Relaxed structures from a DFT study of the reaction Pt(CH3)3(Cp)* → Pt(cyclo[CCHCHCHCH])(CH3)3* + H* on Si-terminated PtSi(011) (axes b < a < c) precovered with 5.7 Cl per nm²

They can include metastable forms and reference structures, such as a clean host or a free molecule. Learned potentials proposed many of the starting structures, and made any amorphous part.

A slab (Cl9Pt48Si48), relaxed in rev-vdW-DF2 with the first 48 atoms held:
105
Lattice="13.2958 0 0 -5.9615 11.8844 0 0 0 27.5" pbc="T T F"
Si 6.135 1.099 6
Si 12.101 1.52 6
Si 1.321 4.07 6
Si 7.286 4.491 6
Si -3.494 7.041 6
Si 2.472 7.462 6
Si 4.988 10.012 6
Si -2.342 10.433 6
Pt 3.877 0.831 6.859
Pt 8.06 2.352 6.859
Pt -0.938 3.802 6.859
Pt 3.245 5.323 6.859
Pt 7.544 6.773 6.859
Pt -1.569 8.294 6.859
Pt 2.729 9.744 6.859
Pt 6.912 11.265 6.859
Pt 10.164 0.376 7.21
Pt 1.167 1.826 7.21
Pt 5.35 3.347 7.21
Pt 9.648 4.797 7.21
Pt 0.535 6.318 7.21
Pt 4.834 7.768 7.21
Pt -4.279 9.289 7.21
Pt 0.019 10.739 7.21
Si 7.906 0.108 8.069
Si 10.422 2.658 8.069
Si 3.091 3.079 8.069
Si 5.607 5.629 8.069
Si -1.723 6.051 8.069
Si 0.793 8.601 8.069
Si 6.758 9.022 8.069
Si -4.021 11.572 8.069
Si 4.608 0.151 9.099
Si 7.124 2.701 9.099
Si -0.206 3.122 9.099
Si 2.31 5.672 9.099
Si 8.275 6.093 9.099
Si -2.505 8.643 9.099
Si 3.461 9.065 9.099
Si 5.977 11.615 9.099
Pt 0.567 0.984 9.958
Pt 4.866 2.433 9.958
Pt 9.049 3.955 9.958
Pt 0.051 5.405 9.958
Pt 4.234 6.926 9.958
Pt 8.533 8.376 9.958
Pt -0.58 9.897 9.958
Pt 3.719 11.347 9.958
Pt 6.359 4.923 10.246
Pt 6.938 0.473 10.273
Pt 11.172 1.96 10.255
Pt 2.12 3.437 10.252
Pt -2.696 6.415 10.261
Pt 1.544 7.902 10.266
Pt 5.807 9.365 10.269
Pt -3.265 10.869 10.268
Si 2.854 1.294 11.075
Si 8.925 1.653 11.096
Si -1.977 4.275 11.084
Si 4.107 4.625 11.061
Si -0.7 7.59 11.079
Si 1.7 10.215 11.078
Si 7.789 10.554 11.078
Si 6.546 7.214 11.151
Si -0.448 1.22 12.274
Si 5.528 1.623 12.29
Si 8.019 4.195 12.287
Si 0.696 4.613 12.282
Si 3.197 7.181 12.264
Si 9.185 7.584 12.311
Si -1.606 10.131 12.291
Si 4.357 10.545 12.276
Pt 10.499 0.971 13.024
Pt 1.542 2.407 13.038
Pt 5.652 3.957 12.996
Pt 10.029 5.356 13.049
Pt 2.992 4.886 13.149
Pt 0.864 6.921 13.059
Pt 5.185 8.365 13.057
Pt -3.953 9.894 13.069
Pt 6.663 10.831 13.149
Pt 0.382 11.316 13.076
Pt 3.567 0.431 13.172
Pt 7.823 1.916 13.2
Pt -1.24 3.387 13.155
Pt -1.805 7.845 13.17
Pt 2.403 9.349 13.17
Pt 7.241 6.408 13.319
Si 1.283 0.18 14.099
Si 3.785 2.735 14.086
Si 9.796 3.101 14.14
Si -1.015 5.694 14.104
Si 4.887 6.153 14.089
Si 0.138 9.078 14.12
Si 2.646 11.644 14.113
Si 7.433 8.733 14.168
Cl 7.738 5.482 15.537
Cl 0.88 0.461 16.1
Cl 4.162 2.505 16.098
Cl -0.643 5.427 16.112
Cl 4.405 6.335 16.079
Cl -0.249 9.264 16.137
Cl 3.033 11.315 16.111
Cl 9.835 2.995 16.193
Cl 7.673 8.78 16.204
